Simulation summary

At the PET-OMat-S (machine-learned potential) level, a NbTaP₂(010) slab in No. 7 (14.1 Å film) shows an E_surf of 2.23 J m⁻².

According to LDA, a Ti₂HfN₃(101̄0) slab in No. 164 (10.6 Å film) (remark: doubtful: it includes the strain energy of another functional's geometry) has an E_surf of 3.29 J m⁻².

According to LDA, a rock-salt PbS(110) slab (6.4 Å film) has an E_surf of 0.74 J m⁻².

At the PBE level, a Ta₂O₅(010) slab in No. 59 (19.7 Å film) shows an E_surf of 0.60 J m⁻².

According to PW91, a beta-V₂Zn₂O₇(110) slab in No. 12 (10.1 Å film) (remark: doubtful: it includes the strain energy of another functional's geometry) has an E_surf of 0.43 J m⁻².

According to PBE, a Pt₄GeSi(100) slab in No. 12 (13.3 Å film) (remark: doubtful: it includes the strain energy of another functional's geometry) has an E_surf of 1.28 J m⁻².

According to PBE, a ZrN(101̄0) slab in No. 194 (8.3 Å film) has an E_surf of 1.53 J m⁻².

At the PET-OMat-S (machine-learned potential) level, the (100) surface plane of stishovite (SiO₂) in No. 136 (8.5 Å film) shows an E_surf of 1.01 J m⁻². In the lab, SiO2 (phase not stated) shows a mean surface energy of 0.287 J/m² (surface free energy in vacuo).

According to optB88-vdW, a CuZrSiAs(100) slab in No. 129 (5.5 Å film) (remark: doubtful: it includes the strain energy of another functional's geometry) has an E_surf of 1.87 J m⁻².

At the LDA level, a Rh₃W(0001) slab in No. 194 (4.3 Å film) (remark: doubtful: it includes the strain energy of another functional's geometry) shows an E_surf of 2.84 J m⁻².

At the PET-MAD-S 1.6 (machine-learned potential) level, a Sn₃CGe₂(112̄0) slab in No. 156 (6.2 Å film) shows an E_surf of 0.53 J m⁻².

At the r2SCAN level, a GeSiN₂O(001) slab in No. 4 (9.6 Å film) (remark: doubtful: it includes the strain energy of another functional's geometry) shows an E_surf of 1.71 J m⁻².